DFT results

Within r2SCAN, GdO$_4$Ta (space group P2/c) is found to have an isochoric specific heat capacity (298 K) of 0.285 J/(g K). NbNiGa (space group F-43m) was studied in r2SCAN, where its frequency ω of the strongest infrared-active mode equals 271 1/cm, its integrated molar absorption coefficient of the strongest IR band equals 1512 km/mol, its total IR intensity equals 1529 km/mol and its ω$_{LO}$,max equals 304 1/cm.